formula, theory, remark, energy barrier for the surface reaction from the adsorbed initial state [eV]
SiBr2I2* → SiBr2I* + I* on Si-terminated ZrSi2(021) (c < a < b), RPBE//rev-vdW-DF2, "the reactant is unbound in this method, so this means little", 0.04
surface reaction cyclo[C(CH3)N(CH3)SiHN(CH3)]* -> cyclo[C(CH3)N(CH3)SiN(CH3)]* + H* on mixed Ni–Si-terminated NiSi(010) (cell setting with b < a < c), RPBE//rev-vdW-DF2, -, 0.80